{"compound": "Al2SeS", "space_group": "P-3m1", "method": "r²SCAN+D3(BJ)", "lowest q = 0 optical phonon frequency ν_opt (minus sign if imaginary) [cm⁻¹]": 23.49}